First-principles data

crystal	symmetry	system	theory	remark	result
wurtzite gallium(III) nitride	-	P dopant on a N site complexed with H in an interstitial position, charge -1, Cs symmetry, local vibrational mode: the 2nd highest of 3	r2SCAN	-	Δω$_{harm}$ (H→D at the defect) -370.2 cm⁻¹; harmonic H/D frequency ratio with the defect's H replaced by D 1.372
an extra Cl atom in amorphous WSi2	-	in one cell, at the most stable site, with nearby atoms W 2.36, W 2.40, Si 2.82 Å away	r2SCAN	a most stable site has a host atom moved to another place, and a lower one may have been missed; a learned potential made the glass	Cl Bader charge -0.66 e; approximate partial molar volume of chlorine (per atom) 16.6 Å³; largest displacement magnitude among host atoms (on Si) 2.31 Å
clean amorphous InGaZnO$_4$	-	C atom (bonded to O and Mo; one of 6 alike) of intact adsorbed Mo(CO)6, adsorbed at a surface density of 0.86 × 10¹⁴ per cm²	r2SCAN ΔSCF on r2SCAN+rVV10 geometries	not checked against measurements; one small patch, and a learned potential made the glass	core-level C 1s binding-energy shift (relative to C bonded to O and Mo in gaseous hexacarbonylmolybdenum) -0.18 eV; initial-state part of the C 1s shift (relative to C bonded to O and Mo in gaseous hexacarbonylmolybdenum) 0.75 eV; final-state (screening) part of the C 1s shift (relative to C bonded to O and Mo in gaseous hexacarbonylmolybdenum) -0.93 eV
Li2PtGa	F-43m	r2SCAN structure	LAK + Boltzmann transport with a constant mean free path	not checked against measurements	transverse orbital magnetoresistance Δρ/ρ at Bλ = 100 T nm (averaged over three axes) 0.36 %; transverse orbital magnetoresistance Δρ/ρ at Bλ = 1000 T nm (averaged over three axes) 16 %; relative resistivity change from orbital motion in a longitudinal magnetic field, averaged over three axes at Bℓ = 100 T nm 0.20 %; relative resistivity change from orbital motion in a longitudinal magnetic field, averaged over three axes at Bℓ = 1000 T nm 7.1 %
aqueous Si-Si bond oxidation reaction Si(OH)$_3$-SiH$_3$ + HOCl (cluster model of silicon)	-	+3 explicit H2O, 1 M etchant, 1-step oxidation	r2SCAN-D4/SMD//B3LYP-D4	this method missed its lab check	ΔG‡ at 25 °C (maximum rise in G from the reactants or any prior minimum) 58.9 kJ/mol; log10(k$_{Eyring}$/s⁻¹) per bond at 25 °C with 1 mol/L etchant 2.5
gas-phase ion-pair formation e⁻ + GeCl2(NHMe2) → GeCl(NHMe2)⁺ + Cl⁻ + e⁻	-	-	ωB97M-V//ωB97X-D3(BJ)	not checked against measurements	0 K thermochemical threshold energy 6.62 eV
an isolated pair of neutral Te and Xe atoms	-	lowest electronic state found, the interaction energy over the bare nuclei's repulsion	scalar-relativistic r2SCAN	not checked against measurements	Coulomb screening function at an internuclear distance of 3.75 Å -4.43e-07
an O vacancy near the interface of SiO2 on Si0.75Ge0.25(001) strained to Si	-	0.7 Å into the amorphous SiO2 from interface 2, at a site bonded to 2 Si, Fermi level at the VBM of Si0.75Ge0.25, against O2 molecules	HSE06	one site in one model; not checked against measurements	ΔE$_f$, charge state +2 7.57 eV; ΔE$_f$, charge state +1 7.33 eV; ΔE$_f$, charge state 0 5.58 eV
clean amorphous Al$_2$O$_3$	-	surface Al atom (bonded to 3 O, and to S of the adsorbate; 0.2 Å below the adsorbate-free surface's top heavy atom) beside intact adsorbed H2S, adsorbed at a surface density of 0.90 × 10¹⁴ per cm²	HSE06 ΔSCF on r2SCAN+rVV10 geometries	its lab check passed, but had no case like this; one small patch, and a learned potential made the glass; its calibration, in a metal, may not carry over; at best metastable, as a reacted form is lower	Al 2p3/2 BE (vs. E$_{vac}$ of the adsorbate-free surface, one-point calibration to experiment) 79.44 eV
C–Sr pair (neutral atoms, isolated)	-	b = 0 trajectory on the lowest electronic state found, as a function of relative translational energy	scalar-relativistic Hartree-Fock	not checked against measurements	r$_{min}$ at 1 eV 1.835 Å; r$_{min}$ at 3 eV 1.699 Å; r$_{min}$ at 10 eV 1.358 Å; r$_{min}$ at 30 eV 1.084 Å; r$_{min}$ at 100 eV 0.832 Å; r$_{min}$ at 300 eV 0.604 Å
lone platinum adatom on suspended monolayer 1H-MoS$_2$ with one oxygen dopant replacing an S atom of the upper face	-	adsorbed state reached from the upper face, periodic substrate layer of 81 atoms	r2SCAN+rVV10	-	HOMO level, with the atom-side vacuum level as zero -5.76 eV; E$_{LUMO}$ − E$_{vac}$ (atom side) -4.30 eV
gas-phase dissociative electron attachment e⁻ + Zr(OtBu)2 → Zr(OtBu) + OtBu⁻	-	-	ωB97M-V//ωB97X-D3(BJ)	not checked against measurements; spin-contaminated	0 K thermochemical threshold energy 3.23 eV
O⁻ + P(OH)⁺ ion-pair channel of gas-phase PO(OH) under electron impact	-	-	PBE0-D3(BJ)//ωB97X-D3(BJ)	not checked against measurements	0 K thermochemical threshold energy 14.01 eV
2H-aluminum nitride	-	B dopant on an Al site, overall spin moment 1 μB when the defect charge is +1, 0 μB when it is 0	r2SCAN	-	mass-weighted displacement ΔQ between charge states +1 and 0 2.99 amu^½ Å; largest shift in atomic position between the relaxed +1 and 0 charge states 0.50 Å
gaseous Mn(MeCp)(CO)3	-	name: tricarbonyl(methylcyclopentadienyl)manganese	ωB97M-V//ωB97X-D3(BJ)	not checked against measurements; the double hybrid and the other functionals disagree; a structure keeps a stray imaginary mode; the ion is at best metastable	vertical detachment energy of the anion 0.97 eV
an S vacancy near the interface of amorphous SiO2 on monolayer MoS2	-	1.5 Å into the monolayer MoS2 from interface 2, at a site bonded to 3 Mo	HSE06+D3(BJ)	one site in one model; one charge is only metastable; a nearby site is lower; the defect moves or rebonds away from this site; not converged with the cell's size; a broken-symmetry spin state; this method missed its lab check	vertical level above valence band of monolayer MoS2 (charge -1 to -2) 2.31 eV; Franck-Condon relaxation energy in charge state -2 after the vertical transition from -1 0.04 eV; vertical level above valence band of monolayer MoS2 (charge -2 to -1) 1.98 eV; Franck-Condon relaxation energy in charge state -1 after the vertical transition from -2 0.30 eV; mass-weighted displacement ΔQ between charge states -1 and -2 48.1 amu^½ Å
an O vacancy with added 2 H near the interface of amorphous HfO2 on amorphous InGaZnO4	-	2.4 Å into the amorphous InGaZnO4 from interface 1	TASK	one site in one model; the glass itself may hold the carrier; the passivant doesn't stay bonded at the defect; includes a wider rearrangement of the stack; the same calculation in HSE06 missed its lab check	(+4/+2) charge transition level above the VBM of amorphous InGaZnO$_4$ 2.14 eV
a-Al$_2$O$_3$ on a-InGaZnO$_4$	-	model's only O atom bonded to two Al, one Ga and one Zn in the amorphous Al2O3 in a stack	PBEsol on HSE06 geometries	atoms' shifts narrowly missed their lab check; one small model of the interface; the band offset between the layers probably has the wrong sign	oxygen 1s core-level binding-energy shift (initial state) from the average over the amorphous InGaZnO$_4$ interior 0.00 eV
aqueous-phase ligand substitution [In(C$_2$H$_4$NO$_2$)(H$_2$O)$_4$]²⁺ + C$_2$H$_4$NO$_2$⁻ → [In(C$_2$H$_4$NO$_2$)$_2$(H$_2$O)$_2$]⁺ + 2 H$_2$O	-	ligand, in any protonation state: glycinate	ωB97M-V/SMD//B3LYP-D4 with 12 explicit outer waters plus a DLPNO-CCSD(T) correction found without them	the same calculation in ωB97M-V/SMD missed its lab check; the method's mean absolute error on like measurements is 2.3 log units	log K for binding at 25 °C 8.5
single Ag adatom on 1 ML pseudomorphic Ag/Mo(110)	-	-	transition-state theory on RPBE with r2SCAN+rVV10's prefactor	not checked against measurements; the clean slab's structure differs between functionals; the added element's arrangement is assumed	hop frequency per pathway in the easiest direction at 25 °C 4.1e+09 s⁻¹; hop frequency per pathway in the easiest direction at 100 °C 1.3e+10 s⁻¹; hop frequency per pathway in the easiest direction at 250 °C 5.2e+10 s⁻¹
atomic H coadsorbed with 3.8 preadsorbed CO per nm² on Ru(0001)	-	surface cell area 1.59 nm²	RPBE//rev-vdW-DF2	the same calculation in rev-vdW-DF2 missed its lab check on clean surfaces	formation energy relative to H$_2$(g) -0.39 eV
Ta((CH3)3CNH)N adsorbed on N-terminated ε-TaN(10-11)	-	-	rev-vdW-DF2	this method missed its lab check	reaction energy to form it from solid tantalum and gaseous CH$_4$, NH$_3$ and H$_2$ 0.11 eV
two-step thermal ALD of Rh on Rh(211), with a [RhCl(CO)$_2$]2 dose followed by an O$_2$ dose	-	doses: 10 Pa for 2 s then 100 Pa for 10 s, with 5 s purges	a mean-field microkinetic model on rev-vdW-DF2 (worse than guessing on published processes)	this model missed its lab check; every site acts as a step edge in the model; the model has no sink for the precursor's carbon, so any that stays limits growth; no sign that the precursor is stable; saturation is unsure, as dense layers rebuild the surface; the film may be impure; by-products leave only because the model's crowding weakens their binding; near this end, may be a numerical spike; near this end, a gap in growth may be false, as a full layer can jam in the model; near this end, growth may be false, as it's under a layer whose volatility is assumed	upper bound of the ALD temperature window, 50–400 °C scan 150 °C
titanium mononitride (TiN)	Fm$\bar{3}$m	close-packed A-type step (square microfacet) on the N-terminated (111) surface, stepped (112) surface, 6.9 Å terraces separated by unreconstructed monolayer-high steps, edge termination favored by PBEsol at the middle of the chemical potential range, least coordinated site N with 3 neighbors, 0.33 N atoms per period short of the bulk-plus-terrace count, mean value for N atoms having 3 neighbors in a 2.53 Å radius	PBEsol	-	displacement u$_⊥$ from the bulk lattice site (normal to the vicinal plane, positive outwards) -0.20 Å; average bond length change relative to bulk -9.3 %